Within HSE06, titanium substituting for hafnium in o-hafnia in #29 (charge -2, spin 1, about C1 symmetry, nucleus: Hf with 7 O at 2.06 to 2.22 Å, 3.45 Å from the atom with the most spin) (remark: hardly checked against measurements for such a metal; the electron may be partly the host's own; the isotropic part lacks core polarization) is found to have an isotropic component of the ¹⁷⁷Hf hyperfine tensor of 3.81 MHz and an axial part (A∥ − A_iso)/2 of the ¹⁷⁷Hf hyperfine tensor of -0.14 MHz.